Simulation summary

Compound  Space group  System  Theory  Work function φ [eV]
Mg4IrPtIn2  P-6m2  (11-20) facet, 9.2 Å film  DFT (r2SCAN)  4.24
AgCu8  R-3  (10-11) facet, 11.3 Å film  hybrid DFT (HSE06)  4.15
HfFeP  Pnma  (100) facet, 6.2 Å film  DFT (PBEsol)  4.72
Sr2CuO2ClI  I4mm  (100) facet, 9.9 Å film  hybrid DFT (HSE06)  4.65
GeP  P-3m1  sheet, 3 layers  DFT (LDA)  4.80
In3Se2S2  C2/m  (001) surface, 6.6 Å film  DFT (PBEsol)  4.72
Ti2MoGe2Si4  -  (001) film, about 13 Å thick (on the ordered crystal's own axes), with Ni for the outermost Si  HSEsol  4.31
Au5Cu4Ge  P4/mmm  (110) facet, 6.6 Å film  hybrid DFT (HSE06)  4.88
Mg3ZnAl  C2/m  (001) surface, 8.3 Å film  DFT (PBEsol)  3.87
Pt4AgCu5  P4/mmm  (101) surface, 5.4 Å film  DFT (PBEsol)  4.98
Fe2Ir3Zn  P4/mmm  (101) facet, 10.4 Å film  DFT (LDA)  4.45
Ta2MoO6  P4_2/mnm  (001) facet, 8.5 Å film  SCAN+rVV10  3.62